Calculated properties

HSE06 run on Cd2 Hg1 S1 Se2 (P1, no. 1) finished: effective mass of electrons = 0.09 m_e
PBEsol run on TiGeSi (C2/c) finished: intrinsic resistivity at 300 K = 12.4 micro-ohm cm
HSE06 run on Hg5 Mg1 S1 Se5 (Cm, no. 8) finished: atomic volume = 27.0 Å^3/atom
GAM run on As1 In5 P2 Sb2 (I-4m2, no. 119) finished: bulk elastic modulus = 40 GPa
optPBE-vdW run on indium (R-3m, no. 166) finished: D(E) averaged from about 0.2 eV below to about 0.2 eV above E_F = 0.558 states/eV per atom
r2SCAN run on NbZn2Ag (P4/mmm) finished: ρ = 8.770 g/cm3, avg. NN distance r_NN = 2.775 Å, unit-cell parameter a = 2.852 Å, unit cell dimension c = 7.719 Å, average distance from the Zn site to its 12 nearest neighbors = 2.811 Å
r2SCAN run on N1 Si1 Zr2 (R-3m, no. 166) finished: ρ = 5.945 g/cm3, avg. NN distance r_NN = 2.411 Å, unit-cell parameter a = 3.300 Å, unit cell dimension c = 19.95 Å, average distance from the Si site to its 12 nearest neighbors = 3.062 Å
optB88-vdW run on lutetium aluminum gallium nitride (Lu6AlGaN2) (Fm-3m, no. 225) finished: formation enthalpy = -1.05 eV/atom